Calculated properties

Pt on Si's site at the 30° Shockley partial in Si (silicon) in Fd3̄m (Burgers vector 1/6⟨112⟩, line along ⟨110⟩, glide plane (111), core structure: glide set, with its core atoms paired along the line, one defect per 15.4 Å of line) was studied in DFT (r2SCAN), where its shortest interatomic distance to Pt at the core in charge state 0 equals 2.35 Å, its net atomic charge of Pt at the dislocation core from Löwdin population analysis, charge state 0 equals 0.32 e, its distance from the dislocation core center to the most stable site, q = 0 equals 1.9 Å and its excess Voronoi cell volume in the defect-free core at its preferred segregation site (charge state 0) equals 8.2 %.